* the aqueous conversion of [Ce(C4H5O6)(H2O)6]²⁺ (square antiprismatic, doublet, ligand bound by 1 alcohol OH and 1 carboxyl O, protonated at alcohol O, carboxyl O and coordinated alcohol O) to [Ce(C4H5O6)(H2O)8]²⁺ (tricapped trigonal prismatic, doublet, ligand bound by 1 carboxyl O, protonated at alcohol O ×2 and carboxyl O), balanced by liquid water; ligand, in any protonation state: L-tartrate: LC-ωPBE-D3(BJ)/SMD//B3LYP-D4 with no outer waters (remark: not checked against measurements) ΔG⦵ at 25 °C 23.3 kJ mol⁻¹
* hydroxyl-covered (0001) face of alpha-Al2O3 bearing 15.3 bridged OH groups per square nanometre, Ga atom (in Cl3Ga; bonded to 3 Cl, and to O of the surface; one of 2 alike) of reacted Ga2Cl6 (split into 2 × Cl3Ga (on O)), 0.73 nm⁻² coverage: r2SCAN+rVV10 (remark: other products may be lower) minimum Ga–Cl bond length 2.16 Å, longest Ga–Cl bond 2.17 Å, length of the Ga-O bond to the substrate 1.94 Å, height along the surface normal, measured from the adsorbate-free slab's topmost heavy atom 2.1 Å
* non-crystalline In–Ga–Zn oxide with [In]:[Ga]:[Zn] = 1:3:2, Ga atom (bonded to 4 O; 3.26 Å from the defect) at an O vacancy (charge 0; the missing O was bonded to 1 In and 2 Ga; nearest metals Ga at 1.8 Å, In at 1.8 Å, Ga at 2.8 Å, Ga at 3.3 Å and Zn at 3.3 Å): r²SCAN (remark: such values missed their lab check; a learned potential made the glass) ⁷¹Ga quadrupolar coupling constant C_Q 21.6 MHz, ηQ 0.45
* non-crystalline In–Ga–Zn oxide with [In]:[Ga]:[Zn] = 1:2:1, O atom (neighbours Ga at 1.83 Å (which has 4 O), Ga at 1.86 Å (4 O), Zn at 2.02 Å (4 O)), quenched, defect-free, sample ID 6, 1 eV broadening applied, energy calibrant: measured ZnO peak: r2SCAN with half a core hole (remark: not checked against measurements; a learned potential made the glass) σ_peak (O K-edge absorption, 1st of 3 peaks) 0.99 Mb, X-ray absorption cross-section σ at the 2nd of 3 O K-edge peaks 1.19 Mb, O K-edge absorption cross section at the 3rd of 3 peaks 0.45 Mb
* niobium disilicide (NbSi2) [P6_222], Cr substitutional on Nb (Cr_Nb): RPBE on r2SCAN geometries (remark: not checked against measurements) dissolution energy of Cr with elemental bulk Cr and Nb as reference states 1.27 eV
* slab of hexagonal wurtzite Al0.86Sc0.14N(0001) in contact on both sides with the N-terminated surface of short-circuited WN(0001) electrodes, film 8 cation planes thick, ordered alloy with zigzag chains of the rarer cation, NiAs-type WN electrodes strained to fit it, ideal sharp interfaces, uniformly polarized single domain, first plane at the interface the polarization points away from: r2SCAN+rVV10 (remark: not checked against measurements; an electrode reconstructed) Bader charge averaged over the cations in cation plane 7 2.32 e, Bader charge averaged over the cations in cation plane 8 2.34 e
* Co/Pt(111) (single Co adatom, 0.25 ML S): r2SCAN+rVV10 (remark: the added element's arrangement is assumed) shortest distance to an Pt atom at the transition state of the lowest-barrier hop 2.37 Å, saddle-point height over the outermost atom of the clean surface, lowest-energy hopping path 0.36 Å, q_Bader at the saddle point of the easiest hop 0.69 e, adatom local spin magnetic moment, magnitude, by Hirshfeld analysis at the saddle of the minimum-barrier hop 2.23 μ_B
* single-atom Rh on monolayer h-BN: HSE06//r2SCAN+rVV10 (remark: the same calculation in r2SCAN+rVV10 missed its lab check on barriers) hopping diffusion barrier E_hop along the lowest-barrier direction 0.039 eV
* wurtzite GaN [P63mc], F on N's site next to F on N's site, charge +1, spin 1/2, about C1 symmetry, nucleus: Ga with 1 F at 1.88 Å, 2 N at 1.92 to 1.93 Å and 1 Ga at 2.51 Å, 3.19 Å from the atom with the most spin: HSE (remark: this charge is never the stable one) CQ(⁶⁹Ga) 48.5 MHz, quadrupolar asymmetry parameter ηQ 0.11, ∫(ρ↑ − ρ↓) dV over the atom's Voronoi cell 0.162 electrons, PAW-sphere s spin population of the atom 0.055 electrons, p contribution to the site's PAW-sphere spin magnetisation 0.069 electrons, d-orbital spin population in the atom's PAW sphere 0.006 electrons
* reaction Ni(CH2CHCH2)(Cp)* → Ni(CH2CHCH2)* + (Cp)* on Ni-terminated δ-Ni2Si(100) (axes b < a < c) precovered with 1.9 CH2CHCH2 per nm², surface cell area 1.05 nm²: harmonic transition-state theory on RPBE//rev-vdW-DF2 (remark: the layer rearranges into a higher form than its reference, and a lower one may exist; an adsorbate's ring lies on the surface, and has nearly left its metal; may be too fast, as any rise to the separated fragments isn't counted; the reactant is unbound in this method, so this means little) log10 of the forward rate constant in s⁻¹ at 200 °C 11.6, log10 of the forward rate constant in s⁻¹ at 300 °C 11.9, log10 of the forward rate constant in s⁻¹ at 400 °C 12.0
* ion-pair production in the gas phase (e + BCl2(NC4H8) → BCl(NC4H8)⁺ + Cl⁻ + e), ligand: pyrrolidino: ωB97M-V//ωB97X-D3(BJ) (remark: not checked against measurements) 0 K thermochemical threshold energy 7.80 eV
* bare θ-TaN(0001), ending in Ta, C atom (in C2H5; bonded to 2 H and C, and to 3 Ta of the surface) of reacted EtSH (split into C2H5 (on Ta), S (on Ta) and H (on Ta)), coverage 1.12 per nm²: RPBE ΔSCF on r2SCAN+rVV10 geometries (remark: its lab check passed, but had no case like this; the surface is metastable, as it has a lower form; other products may be lower) EB(C 1s) (EF = 0, calibrated to one experimental line) 284.77 eV
* InGaZnO4 [P2/m], Rh on Ga's site, Ga and Zn ordered in rows, charge -1, spin 1/2, about Cs symmetry, nucleus: O with 1 Ga at 1.81 Å, 2 Zn at 1.95 to 2.19 Å and 1 Rh at 2.09 Å, 2.09 Å from the atom with the most spin, mean of 2 alike: HSE ¹⁷O A-tensor eigenvalue of smallest magnitude 2.75 MHz, intermediate-magnitude principal value of the ¹⁷O hyperfine tensor 4.71 MHz, ¹⁷O A-tensor eigenvalue of largest magnitude -11.8 MHz, core-polarization contribution to the ¹⁷O isotropic hyperfine coupling constant 2.79 MHz
* silicon carbodiimide nitride (Si2CN4) [Aea2], Y substitutional on Si (Y_Si), chemical potentials referenced to the elemental phases: r2SCAN with HSE06 band edges (remark: not converged with the cell's size; not checked against measurements) formation energy for EF in the middle of the band gap 0.04 eV, most stable charge state with the Fermi level at midgap -1 e
* *CH3CH2OH → *CH3CHOH + *H on Mo(110) predosed with iodine to 5.3 atoms nm⁻², surface cell area 1.12 nm²: RPBE//rev-vdW-DF2 (remark: the barrier may be too high, as the path starts above the reactants' lowest state) ETS relative to the gas-phase reactant 1.57 eV, difference in gas-referenced transition-state energy between the covered and clean surfaces (covered − clean) 0.92 eV
* Si→S substitution at the coincident-site-lattice interface of C54 TiSi2(001) and 2H (wurtzite) AlN(000-1) with N termination, substituting on the most open Si site, one solute atom per 0.79 nm², matched at 4:9 surface cells, rotated by 0.1°, AlN strained by 2.5% and 1.9%, with a the shortest axis and c the longest: r²SCAN (remark: not checked against measurements; an idealized interface, with no sites tried inside the AlN) segregation energy relative to a substitutional site in bulk TiSi2 (negative = favorable segregation) -0.17 eV